When the reaction Si-H* + WF6 → Si-WF5* + HF (ligand exchange on a hydrogen-ended surface) on 4H-SiC(0001) with a monolayer of H bonded atop the surface Si atoms, one per Si (slab area 0.98 nm² per cell) is calculated with transition-state theory on HSE06-D3(BJ)//r²SCAN+rVV10 (remark: not checked against measurements; a lower path may exist; on the hexagonally stacked one of this polytype's two terraces), the log10 of the rate constant of crossing the barrier in s⁻¹ (from the adsorbed state, 300 °C) is -13.7 and the log10 of the rate constant of crossing the barrier in s⁻¹ (from the adsorbed state, 400 °C) is -9.8. When the reaction B(C2H5)3(g) → B(C2H5)2* + C2H5* (dissociative adsorption; B(C2H5)2 goes to the Ga adatom and C2H5 to the Ga rest atom) at an adatom and the nearest rest atom (bare Ga and bare Ga) on clean GaN(0001) surface with gallium adatoms in a (2×2) arrangement (periodic surface cell, 1.05 nm²) is calculated with transition-state theory on HSE06-D3(BJ)//r²SCAN+rVV10 (remark: r2SCAN+rVV10 missed its lab check on barriers), the log10 of the rate constant of crossing the barrier in s⁻¹ (from the adsorbed state, 700 °C) is 9.6, the log10 of the rate constant of crossing the barrier in s⁻¹ (from the adsorbed state, 900 °C) is 10.3 and the log10 of the rate constant of crossing the barrier in s⁻¹ (from the adsorbed state, 1100 °C) is 10.7. When the reaction PHC(CH3)3* → PH2* + CH2C(CH3)2(g) (β-hydride elimination; the group's β H atom goes to the P atom that bore the alkyl) at the two atoms of one dimer (Ge-PHC(CH3)3 and Ge-H) on otherwise hydrogen-covered germanium (001)-(2×1) surface (periodic surface cell, 2.56 nm²) is calculated with transition-state theory on r²SCAN+rVV10 (remark: not checked against measurements; a lower path may exist; its electronic state is in doubt), the log10 of the rate constant of crossing the barrier in s⁻¹ (300 °C) is -6.7, the log10 of the rate constant of crossing the barrier in s⁻¹ (400 °C) is -3.5 and the log10 of the rate constant of crossing the barrier in s⁻¹ (500 °C) is -1.1. We ran transition-state theory on rev-vdW-DF2//r²SCAN+rVV10 on the reaction O-H* + O-Ti(OiPr)3* → (O)2Ti(OiPr)2* + iPrOH (later ligand exchange; following O-H* + Ti(OiPr)4 → O-Ti(OiPr)3* + iPrOH; the grafted Ti is bonded to two O of the surface) on hydroxylated m-HfO2(-111), OH_t = 2.3 nm⁻² and OH_br = 2.3 nm⁻² (t = terminal, br = bridging) (periodic surface cell, 1.31 nm²) (remark: r2SCAN+rVV10 missed its lab check on barriers; a higher saddle may lie on the way; a lower path may exist; the products lie above the transition state) and found that its log10 of the rate constant of crossing the barrier in s⁻¹ (100 °C) is -5.9, its log10 of the rate constant of crossing the barrier in s⁻¹ (200 °C) is -2.0, its log10 of the rate constant of crossing the barrier in s⁻¹ (300 °C) is 0.5 and its log10 of the rate constant of crossing the barrier in s⁻¹ (400 °C) is 2.3. We ran transition-state theory on rev-vdW-DF2//r²SCAN+rVV10 on the reaction Te (adatom) + As (top layer) → Te (top layer) + As (adatom) (an adatom's exchange into the top layer) on unpassivated clean AlAs(110) surface (periodic surface cell, 1.36 nm²) (remark: not checked against measurements) and found that its log10 of the rate constant of crossing the barrier in s⁻¹ (400 °C) is 6.9, its log10 of the rate constant of crossing the barrier in s⁻¹ (550 °C) is 7.9 and its log10 of the rate constant of crossing the barrier in s⁻¹ (700 °C) is 8.7. We ran transition-state theory on rev-vdW-DF2//r²SCAN+rVV10 on the reaction Cl* + H* → HCl(g) (recombinative desorption) at facing atoms of two dimer rows (Ge-Cl and Sn-H) on otherwise hydrogen-covered germanium (001)-(2×1) surface (periodic surface cell, 2.56 nm²) (remark: r2SCAN+rVV10 missed its lab check on barriers; the products lie above the transition state) and found that its log10 of the rate constant of crossing the barrier in s⁻¹ (300 °C) is -1.4, its log10 of the rate constant of crossing the barrier in s⁻¹ (400 °C) is 0.8 and its log10 of the rate constant of crossing the barrier in s⁻¹ (500 °C) is 2.5. We ran transition-state theory on HSE06-D3(BJ)//r²SCAN+rVV10 on the reaction AsH2C(CH3)3(g) → AsHC(CH3)3* + H* (dissociative adsorption; AsHC(CH3)3 goes to the Ga atom and H to the P atom) at two bonded surface atoms (bare Ga and bare P) on pristine (110) facet of GaP (slab area 1.25 nm² per cell) (remark: r2SCAN+rVV10 missed its lab check on barriers) and found that its log10 of the rate constant of crossing the barrier in s⁻¹ (from the adsorbed state, 400 °C) is 4.8, its log10 of the rate constant of crossing the barrier in s⁻¹ (from the adsorbed state, 550 °C) is 6.3 and its log10 of the rate constant of crossing the barrier in s⁻¹ (from the adsorbed state, 700 °C) is 7.4. We ran transition-state theory on RPBE//r²SCAN+rVV10 on the reaction H* + H* → H2(g) (recombinative desorption) at two bonded surface atoms (Ga-H and N-H) on otherwise bare GaN(10-10) surface with one Si in the nearest same-type top site not bonded to the site (periodic surface cell, 1.32 nm²) (remark: r2SCAN+rVV10 missed its lab check on barriers) and found that its log10 of the rate constant of crossing the barrier in s⁻¹ (700 °C) is 1.5, its log10 of the rate constant of crossing the barrier in s⁻¹ (900 °C) is 3.6 and its log10 of the rate constant of crossing the barrier in s⁻¹ (1100 °C) is 5.0. When the reaction NH3(g) → NH2* + H* (dissociative adsorption) at two top atoms that face each other across a trough (bare Si and bare Si) on otherwise H-passivated Si(110) surface (periodic surface cell, 1.25 nm²) is calculated with transition-state theory on ωB97M-V//r²SCAN+rVV10 (remark: r2SCAN+rVV10 missed its lab check on barriers), the log10 of the rate constant of crossing the barrier in s⁻¹ (from the adsorbed state, 400 °C) is 11.2, the log10 of the rate constant of crossing the barrier in s⁻¹ (from the adsorbed state, 600 °C) is 11.7, the log10 of the rate constant of crossing the barrier in s⁻¹ (from the adsorbed state, 800 °C) is 11.9 and the log10 of the rate constant of crossing the barrier in s⁻¹ (from the adsorbed state, 1000 °C) is 12.1. We ran transition-state theory on RPBE//r²SCAN+rVV10 on the reaction O-H* + GeF4 → O-GeF3* + HF (first ligand exchange) on hydroxylated α-phase Al2O3(0001) at 15.3 bridging OH per nm² (slab area 1.37 nm² per cell) (remark: r2SCAN+rVV10 missed its lab check on barriers; the products lie above the transition state) and found that its log10 of the rate constant of crossing the barrier in s⁻¹ (from an intermediate, 100 °C) is 9.1, its log10 of the rate constant of crossing the barrier in s⁻¹ (from an intermediate, 200 °C) is 10.0 and its log10 of the rate constant of crossing the barrier in s⁻¹ (from an intermediate, 300 °C) is 10.5. When the reaction O-H* + GaCl3 → O-GaCl2* + HCl (first ligand exchange) on amorphous InGaZnO4 surface with 6.9 OH groups per square nanometer (slab area 1.16 nm² per cell) is calculated with transition-state theory on RPBE//r²SCAN+rVV10 (remark: r2SCAN+rVV10 missed its lab check on barriers; one patch of a glass that a learned potential made), the log10 of the rate constant of crossing the barrier in s⁻¹ (from the adsorbed state, 100 °C) is -3.3, the log10 of the rate constant of crossing the barrier in s⁻¹ (from the adsorbed state, 200 °C) is 0.1, the log10 of the rate constant of crossing the barrier in s⁻¹ (from the adsorbed state, 300 °C) is 2.3 and the log10 of the rate constant of crossing the barrier in s⁻¹ (from the adsorbed state, 400 °C) is 3.8. We ran transition-state theory on r²SCAN+rVV10 on the etch step (*N)3Si(NH2) + HF(g) + H2O(g) → (*N)3SiF + H2O(g) + NH3(g) (HF replacing NH2, with H2O as the proton's relay) on β-Si3N4(10-10) surface with 4.5 NH2 groups and 4.5 NH groups per nm² (supercell cross-section 1.32 nm²) (remark: this method missed its lab check on barriers; a proton is already shared or passed in the adsorbed state) and found that its log10 of the rate constant of crossing the barrier in s⁻¹ (from the adsorbed state, 25 °C) is -0.5, its log10 of the rate constant of crossing the barrier in s⁻¹ (from the adsorbed state, 250 °C) is 5.7 and its log10 of the rate constant of crossing the barrier in s⁻¹ (from the adsorbed state, 600 °C) is 9.2.